At the PBEsol level, InFeNAs in P3m1 shows a softest optical mode frequency at q = 0 (negative if unstable) of 20.43 cm-1.